DFT results

- tetragonal RhCu$_{4}$ intermetallic (No. 87): BEEF-vdW enthalpy of formation 0.02 eV atom⁻¹
- B19 IrW (No. 51): r²SCAN-L (remark: doubtful: it includes the strain energy of another functional's geometry) enthalpy of formation -0.27 eV atom⁻¹
- monoclinic Ti$_{2}$WAl$_{2}$Ga intermetallic (No. 12): HSE06 enthalpy of formation -0.29 eV atom⁻¹
- CrN (Pnma): PBEsol+DMFT computed electronic band gap 0.00 eV
- rutile germanium dioxide (No. 136): PBEsol (remark: doubtful: two programs disagree under PBEsol) elastic stiffness constant C$_{12}$ 172.2 GPa, isotropic Poisson ratio (VRH) 0.258, longitudinal sound velocity v$_{l}$ (polycrystalline) 8.153 km/s [lab value: C12 188.2 GPa (rutile structure, 298 K), Poisson's ratio 0.26 (tetragonal, isotropic average), longitudinal speed of sound 8.56 km/s (rutile, 298 K)]
- tetragonal Co$_{4}$Fe$_{2}$AlGa intermetallic (No. 123), superlattice with 1/1 periodicity: PET-OMat-S (machine-learned potential) isotropic shear modulus μ (Hill approximation) 91.93 GPa, Hill-averaged Young's modulus 238.6 GPa, isotropic Poisson ratio (VRH) 0.297, longitudinal sound velocity v$_{l}$ (polycrystalline) 6.340 km/s, polycrystalline transverse sound velocity 3.404 km/s, Debye temperature Θ$_{D}$ from the average sound velocity 499.6 K
- 1T-niobium disulfide: PBEsol+DMFT largest long-lived d-shell local moment in the paramagnetic state 0.157 μ_B, highest instantaneous on-site magnetic moment of the d electrons 1.675 μ_B, quasiparticle mass enhancement factor m*/m$_{b}$ 1.113
- LuScNAs (P2/m), 1 + 1 superlattice: r²SCAN V/N 16.6 Å^3/atom
- orthorhombic titanium vanadium molybdenum nitride (TiV$_{2}$MoN$_{2}$) (No. 44): PET-OMAD-S (machine-learned potential) isotropic shear modulus μ (Hill approximation) 69.87 GPa, Hill-averaged Young's modulus 184.3 GPa, isotropic Poisson ratio (VRH) 0.319, longitudinal sound velocity v$_{l}$ (polycrystalline) 6.214 km/s, polycrystalline transverse sound velocity 3.204 km/s, Debye temperature Θ$_{D}$ from the average sound velocity 478.4 K
- B2 MnNi (No. 221): PBEsol near-Fermi-level density of states (DOS, window half-width ≈ 0.4 eV) 0.805 states/eV per atom, spin polarisation near the Fermi level -41.29 %, maximum site-projected spin moment 3.423 μ_B
- tetragonal barium copper zinc germanide (Ba$_{2}$CuZn$_{4}$Ge$_{3}$) (No. 115): LDA enthalpy of formation -0.36 eV atom⁻¹
- PbAt$_{2}$, two-dimensional structure, bilayer, 180° twist, At on top of At: HSE12 electron affinity 3.66 eV
- triclinic SiGeSe$_{2}$S$_{2}$ (No. 1), superlattice with 1/1 periodicity: PET-MAD-S 1.6+D3(BJ) (machine-learned potential) enthalpy of formation -0.53 eV atom⁻¹
- hexagonal lanthanum gold oxide (LaAuO$_{2}$) (No. 194): PBEsol enthalpy of formation -2.23 eV atom⁻¹
- tetragonal cobalt titanium silicide (Co$_{2}$TiSi$_{2}$) (No. 139): PET-OMat-S (machine-learned potential) elastic stiffness constant C$_{44}$ 70.12 GPa, maximum phonon frequency at Γ (simulation cell) 527.7 cm⁻¹, isotropic Poisson ratio (VRH) 0.312, longitudinal sound velocity v$_{l}$ (polycrystalline) 6.907 km/s, polycrystalline transverse sound velocity 3.607 km/s, Debye temperature Θ$_{D}$ from the average sound velocity 513.0 K
- rhombohedral ordered Zn$_{0.5}$Cd$_{0.5}$Se (No. 160), superlattice with 2/2 periodicity: HSE06 V/N 26.0 Å^3/atom
- tetragonal NbFe$_{2}$Pt intermetallic (No. 123): RPA@PBEsol (remark: doubtful: it includes the strain energy of another functional's geometry) enthalpy of formation -0.25 eV atom⁻¹
- In2Ga2N3As (P3m1): PBEsol computed electronic band gap 0.00 eV
- monoclinic SrCaAgMg intermetallic (No. 6), superlattice with 1/1 periodicity: r²SCAN theoretical density 3.299 g/cm³, ⟨d$_{NN}$⟩ 3.085 Å, lattice constant a 6.578 Å, unit-cell parameter b 4.652 Å, c 9.157 Å, β (conventional cell) 111.0 degrees
- tetragonal ordered Hf$_{0.5}$Ti$_{0.5}$Ir (No. 123), superlattice with 1/1 periodicity: PBEsol near-Fermi-level density of states (DOS, window half-width ≈ 0.4 eV) 0.872 states/eV per atom
- Ti4CdAu (Pmmn), 2 + 2 superlattice: HSE06 near-Fermi-level density of states (DOS, window half-width ≈ 0.4 eV) 0.574 states/eV per atom
- LaFI$_{2}$, two-dimensional structure, two monolayers in the same orientation, iodine above lanthanum: vdW-DF-cx electron affinity 3.88 eV
- orthorhombic nickel palladium silicide (Ni$_{2}$Pd$_{2}$Si) (No. 35), superlattice with 2/2 periodicity: PET-OMat-S (machine-learned potential) enthalpy of formation -0.29 eV atom⁻¹
- tetragonal FeNiAu$_{2}$ intermetallic (No. 99): PBEsol net spin moment 0.84 μB/atom
- CaYS2 (P4/mmm): PBEsol near-Fermi-level density of states (DOS, window half-width ≈ 0.4 eV) 0.277 states/eV per atom
- trigonal silver platinum boride (AgPtB) (No. 164), superlattice with 4/4 periodicity: vdW-DF3-opt1 near-Fermi-level density of states (DOS, window half-width ≈ 0.4 eV) 0.391 states/eV per atom
- monoclinic hafnium zirconium tin sulfide (HfZrSn$_{2}$S$_{8}$) (No. 10), superlattice with 1/1 periodicity: rev-vdW-DF2 reflectance R at λ = 589 nm 34.37 %, refractive index at 589 nm 3.320, extinction coefficient at 589 nm 1.254, refractive index at 193 nm 2.059, extinction coefficient at 193 nm 2.502
- tetragonal Ta$_{4}$AuGa intermetallic (No. 97): r²SCAN theoretical density 15.62 g/cm³, ⟨d$_{NN}$⟩ 2.691 Å, lattice constant a 6.384 Å, c 5.166 Å, mean separation ⟨d⟩ between gold and its 10 closest neighbors 2.712 Å
- CrB-type nickel monoboride: HSE06 bulk modulus B 281 GPa
- monoclinic chromium tungsten manganese oxide (CrWMn$_{2}$O$_{8}$) (No. 12), superlattice with 2/2 periodicity: r²SCAN+rVV10 maximum site-projected spin moment 4.288 μ_B
- MnSeTe, two-dimensional structure, bilayer, 0° twist, Se atop Se: r²SCAN+rVV10+SOC computed electronic band gap 0.00 eV
- tetragonal Li$_{2}$Cd$_{2}$Ag intermetallic (No. 85), superlattice with 2/2 periodicity: r²SCAN enthalpy of formation -0.18 eV atom⁻¹